DFT results

r2SCAN run on FePrGe3 in I4mm, No. 107 finished: interband ε2 at 0.5 eV = 36, interband ε2 at 0.75 eV = 35, interband ε2 at 1 eV = 29, interband ε2 at 1.25 eV = 34, interband ε2 at 1.5 eV = 31, interband ε2 at 2 eV = 26
r2SCAN run on Ru2Ba2Ge2C in C2/m, No. 12 finished: interband ε2 at 3 eV = 8.8, interband ε2 at 5 eV = 6.0